[r²SCAN+rVV10] Mn2PdTe6 (P-31m): layer height h from lowest to highest nucleus = 3.11 Å, lattice strain on going from bulk to free-standing monolayer = -4.1 %, interlayer distance in the bulk crystal = 5.65 Å, shortest distance between atoms in adjacent layers = 3.57 Å
[r²SCAN+rVV10] C4H2O4Pb (P21/c): layer height h from lowest to highest nucleus = 9.47 Å, interlayer distance in the bulk crystal = 9.07 Å, shortest distance between atoms in adjacent layers = 2.31 Å
[r²SCAN+rVV10] monoclinic CuHP2O6 (C2/c): layer height h from lowest to highest nucleus = 4.05 Å, interlayer distance in the bulk crystal = 4.96 Å, shortest distance between atoms in adjacent layers = 2.74 Å
[r²SCAN+rVV10] rhombohedral ZnTe (R-3m): layer height h from lowest to highest nucleus = 3.73 Å, lattice strain on going from bulk to free-standing monolayer = -0.2 %, interlayer distance in the bulk crystal = 7.05 Å, shortest distance between atoms in adjacent layers = 4.14 Å